## Co0.746Pt0.254 (space group Fm-3m), random alloy
DFT (r2SCAN) results
average Co–Co nearest-neighbor distance: 2.55 angstrom
average nearest-neighbor distance d(Co–Pt): 2.61 angstrom
average Pt–Pt nearest-neighbor distance: 2.69 angstrom

## Co2Fe0.5Mn0.5Al (space group Fm-3m), random alloy
DFT (r2SCAN) results
average nearest-neighbor distance d(Co–Fe): 2.44 angstrom
average nearest-neighbor distance d(Co–Mn): 2.46 angstrom

## Ti0.75Ta2.25AlC2 (space group P63/mmc), random alloy
DFT (r2SCAN) results
average nearest-neighbor distance d(Ti–C): 2.16 angstrom
average nearest-neighbor distance d(Ta–C): 2.19 angstrom

## Hf0.233Sm0.767N (space group Fm-3m), random alloy
DFT (r2SCAN) results
average nearest-neighbor distance d(Hf–N): 2.33 angstrom
average nearest-neighbor distance d(Sm–N): 2.51 angstrom

## Bi2Sb2Te3 (space group R-3m), configurationally random alloy
r²SCAN+rVV10 results
average Bi–Bi nearest-neighbor distance: 3.06 angstrom
average nearest-neighbor distance d(Bi–Sb): 2.99 angstrom
average nearest-neighbor distance d(Bi–Te): 3.15 angstrom
average Sb–Sb nearest-neighbor distance: 2.90 angstrom
average nearest-neighbor distance d(Sb–Te): 3.10 angstrom

## Nb5Se3Te (space group I4/m), configurationally random alloy
DFT (r2SCAN) results
average nearest-neighbor distance d(Nb–Se): 2.70 angstrom
average nearest-neighbor distance d(Nb–Te): 2.85 angstrom

## InGdO3 (space group Ia-3), random alloy
DFT (r2SCAN) results
average nearest-neighbor distance d(In–O): 2.21 angstrom
average nearest-neighbor distance d(Gd–O): 2.31 angstrom

## V0.75Cr0.25O2 (space group Pmma), random alloy
r²SCAN+U results
average nearest-neighbor distance d(V–O): 1.93 angstrom
average nearest-neighbor distance d(Cr–O): 1.97 angstrom

## Zr0.75Hf0.25 (space group P63/mmc), random alloy
DFT (r2SCAN) results
average Zr–Zr nearest-neighbor distance: 3.21 angstrom
average nearest-neighbor distance d(Zr–Hf): 3.20 angstrom
average Hf–Hf nearest-neighbor distance: 3.18 angstrom

## ZnxPb1−xTe (x = 0.943) (space group F-43m), configurationally random alloy
r²SCAN+rVV10 results
average nearest-neighbor distance d(Zn–Te): 2.64 angstrom
average nearest-neighbor distance d(Pb–Te): 3.05 angstrom

## (InxAl1−x)2O3 (x = 0.896) (space group R-3c), configurationally random alloy
DFT (r2SCAN) results
average nearest-neighbor distance d(In–O): 2.19 angstrom
average nearest-neighbor distance d(Al–O): 2.01 angstrom

## TaxV1−xSi2 (x = 0.5) (space group P6_222), configurationally random alloy
DFT (r2SCAN) results
average nearest-neighbor distance d(Ta–Si): 2.66 angstrom
average nearest-neighbor distance d(V–Si): 2.61 angstrom

## Ca2Ni0.75Co0.25WO6 (space group P2_1/c), configurationally random alloy
r²SCAN+U results
average nearest-neighbor distance d(Ni–O): 2.07 angstrom
average nearest-neighbor distance d(Co–O): 2.09 angstrom

## As2S0.312Se2.688 (space group P2_1/c), configurationally random alloy
r²SCAN+rVV10 results
average nearest-neighbor distance d(As–S): 2.29 angstrom
average nearest-neighbor distance d(As–Se): 2.42 angstrom

## (LuxGd1−x)2O3 (x = 0.625) (space group Ia-3), configurationally random alloy
DFT (r2SCAN) results
average nearest-neighbor distance d(Lu–O): 2.24 angstrom
average nearest-neighbor distance d(Gd–O): 2.31 angstrom

## Ti2Al0.5Ga0.5C (space group P63/mmc), random alloy
DFT (r2SCAN) results
average nearest-neighbor distance d(Ti–Al): 2.86 angstrom
average nearest-neighbor distance d(Ti–Ga): 2.85 angstrom
average Al–Al nearest-neighbor distance: 3.04 angstrom
average nearest-neighbor distance d(Al–Ga): 3.06 angstrom
average Ga–Ga nearest-neighbor distance: 3.10 angstrom

## ZnGexSi1−xAs2 (x = 0.643) (space group I-42d), configurationally random alloy
DFT (r2SCAN) results
average nearest-neighbor distance d(Ge–As): 2.44 angstrom
average nearest-neighbor distance d(Si–As): 2.37 angstrom

## (VxGa1−x)2O3 (x = 0.375) (space group C2/c), configurationally random alloy
r²SCAN+U results
average nearest-neighbor distance d(V–O): 2.03 angstrom
average nearest-neighbor distance d(Ga–O): 2.01 angstrom

## VxRh1−xO2 (x = 0.25) (space group Pmma), configurationally random alloy
r²SCAN+U results
average nearest-neighbor distance d(V–O): 1.91 angstrom
average nearest-neighbor distance d(Rh–O): 1.97 angstrom

## (LaxLu1−x)2O3 (x = 0.375) (space group Ia-3), configurationally random alloy
DFT (r2SCAN) results
average nearest-neighbor distance d(La–O): 2.41 angstrom
average nearest-neighbor distance d(Lu–O): 2.26 angstrom

## MgxZn1−xV2O6 (x = 0.714) (space group C2/m), configurationally random alloy
DFT (r2SCAN) results
average nearest-neighbor distance d(Mg–O): 2.13 angstrom
average nearest-neighbor distance d(Zn–O): 2.13 angstrom

## Cu2ZnSn0.25Ge0.75S4 (space group I-4), random alloy
DFT (r2SCAN) results
average nearest-neighbor distance d(Sn–S): 2.42 angstrom
average nearest-neighbor distance d(Ge–S): 2.26 angstrom

## CrxTi1−xN (x = 0.5) (space group Fm-3m), configurationally random alloy
DFT (r2SCAN) results
average nearest-neighbor distance d(Cr–N): 2.09 angstrom
average nearest-neighbor distance d(Ti–N): 2.11 angstrom

## Nb1−xMox (x = 0.25) (space group Im-3m), configurationally random alloy
DFT (r2SCAN) results
average Nb–Nb nearest-neighbor distance: 2.84 angstrom
average nearest-neighbor distance d(Nb–Mo): 2.80 angstrom
average Mo–Mo nearest-neighbor distance: 2.78 angstrom